Calculated properties

Compound  Space group  Case  Theory  Remark  Result
amorphous In-Zn mixed oxide with a molar In-to-Zn ratio of 1:1  -  O atom (bonded to 2 In and 1 Zn at 1.92 to 2.25 Å), quenched sample no. 7, free of defects  HSE06 on r2SCAN geometries  such values missed their lab check; a learned potential made the glass; the sign means little, as η is near 1  C_Q(¹⁷O) -4.56 MHz
3C-SiC  F-43m  gold-on-silicon substitution (Au(Si)), total magnetization (μB): 2 for q = +1, 3 for q = 0  HSE06 + one-dimensional multiphonon theory  from an extrapolated curve; such values missed their lab check badly, and real capture can be far faster  hole capture cross section by direct multiphonon emission at 300 K for the defect in charge state 0 3.6e-16 cm²; hole capture cross section by direct multiphonon emission at 150 K for the defect in charge state 0 4.5e-16 cm²; hole capture cross section by direct multiphonon emission at 450 K for the defect in charge state 0 3.7e-16 cm²; direct multiphonon hole capture coefficient at 300 K for the defect in charge state 0 3.2e-09 cm³/s; apparent activation energy Eσ for hole capture at charge 0, from the cross-section near 300 K 0.00 eV
amorphous In-Zn oxide (In:Zn = 5:1)  -  O atom (bonded to 3 In at 2.06 to 2.16 Å), defect-free, quenched sample 4  r²SCAN  such values missed their lab check; a learned potential made the glass  C_Q(¹⁷O) 4.87 MHz; EFG asymmetry parameter η 0.76
ferroelectric LiTaO3  R3c  bromine-on-oxygen substitution (Br(O))  r2SCAN with HSE06 band edges  such peaks were too low in GaN; this method missed its lab check on levels  emission peak energy for radiative electron capture in charge state +3 1.49 eV